| Crystal | System | Functional | Remark | Quadrupole coupling C_Q of ²H [MHz] | Field-gradient asymmetry η |
|---|---|---|---|---|---|
| amorphous InGaZnO_x (In/Ga/Zn molar ratio 1/3/2) | H atom (of a hydroxyl; nearest O at 0.966 and 2.24 Å; its O has Ga at 2.00 Å (which has 5 O), In at 2.38 Å (6 O)) at interstitial H (charge -1; as a hydroxyl; nearest metals Ga at 2.4 Å, Ga at 2.7 Å, Ga at 2.7 Å, In at 2.7 Å and In at 2.8 Å) | DFT (r2SCAN) | such values missed their lab check, which had only other elements; a learned potential made the glass; metals trap two of the electrons, and in HSE06 such forms are almost never as stable as charge +1 | 0.298 | 0.03 |
| amorphous oxide of In and Zn in the atomic ratio 2:1 | H atom (of a hydroxyl; nearest O at 0.989 and 1.77 Å; its O has In at 2.07 Å (which has 5 O), In at 2.15 Å (6 O)) at interstitial H (charge +1; as a hydroxyl; nearest metals Zn at 2.4 Å, In at 2.6 Å, In at 2.7 Å, In at 2.7 Å and Zn at 3.0 Å) | DFT (r2SCAN) | such values missed their lab check, which had only other elements; a learned potential made the glass; includes a lasting rearrangement of the glass | 0.218 | 0.07 |
| amorphous Ga-Zn oxide (Ga:Zn = 2:1) | H atom (neighbours Ga at 1.65 Å (which has 3 O), Ga at 1.90 Å (4 O); nearest O at 2.45 and 2.47 Å) at an O vacancy holding one H (charge -1; as H on metal; the missing O was bonded to 2 Ga and 2 Zn; nearest metals Ga at 1.6 Å, Ga at 2.1 Å, Zn at 2.4 Å, Zn at 3.3 Å and Zn at 3.4 Å) | DFT (r2SCAN) | such values missed their lab check, which had only other elements; a learned potential made the glass; metals trap two of the electrons; includes a lasting rearrangement of the glass | 0.062 | 0.27 |
| amorphous oxide of Ga and Zn in the atomic ratio 5:1 | H atom (neighbours Ga at 1.55 Å (which has 3 O); nearest O at 2.47 and 2.66 Å) at an O vacancy holding one H (charge +1; as H on metal; the missing O was bonded to 3 Ga; nearest metals Ga at 1.8 Å, Ga at 2.1 Å, Ga at 2.9 Å, Ga at 3.1 Å and Ga at 3.7 Å) | DFT (r2SCAN) | such values missed their lab check, which had only other elements; a learned potential made the glass; includes a lasting rearrangement of the glass | 0.075 | 0.06 |
| amorphous oxide of In and Ga in the atomic ratio 1:5 | H atom (neighbours Ga at 1.58 Å (which has 5 O), Ga at 2.08 Å (3 O); nearest O at 2.45 and 2.56 Å) at an O vacancy holding one H (charge -1; as H on metal; the missing O was bonded to 4 Ga; nearest metals Ga at 1.4 Å, Ga at 1.8 Å, Ga at 2.3 Å, Ga at 2.5 Å and Ga at 3.3 Å) | HSE06 on r2SCAN geometries | such values missed their lab check, which had only other elements; a learned potential made the glass; it may ionize in a larger cell; metals trap two of the electrons, and in HSE06 such forms are almost never as stable as charge +1 | 0.076 | 0.14 |
| amorphous In-Ga oxide (In:Ga = 1:2) | H atom (neighbours In at 1.72 Å (which has 3 O), In at 2.25 Å (5 O); nearest O at 2.40 and 2.46 Å) at interstitial H (charge -1; as H on metal; nearest metals In at 1.7 Å, In at 2.3 Å, Ga at 3.0 Å, In at 3.1 Å and Ga at 3.1 Å) | LAK on r2SCAN geometries | such values missed their lab check, which had only other elements; a learned potential made the glass; usually not the lowest form at this charge | 0.064 | 0.26 |
| amorphous In-Ga-Zn oxide (In:Ga:Zn = 4:1:1) | H atom (neighbours Zn at 1.64 Å (which has 3 O), In at 2.06 Å (6 O); nearest O at 2.56 and 2.63 Å; H at 2.09 Å) at an O vacancy holding two H (charge 0; as two H on metals; the missing O was bonded to 3 In and 1 Zn; nearest metals In at 2.2 Å, Zn at 2.2 Å, In at 2.3 Å, In at 2.5 Å and Ga at 3.2 Å) | LAK on r2SCAN geometries | such values missed their lab check, which had only other elements; a learned potential made the glass | 0.049 | 0.49 |
| am-Ga₂O₃ | H atom (of a hydroxyl; nearest O at 0.979 and 1.91 Å; its O has Ga at 2.05 Å (which has 6 O), Ga at 2.12 Å (5 O), Ga at 2.19 Å (5 O)) at interstitial H (charge +1; as a hydroxyl; nearest metals Ga at 2.5 Å, Ga at 2.5 Å, Ga at 2.6 Å, Ga at 2.8 Å and Ga at 2.8 Å) | LAK on r2SCAN geometries | such values missed their lab check, which had only other elements; a learned potential made the glass | 0.252 | 0.03 |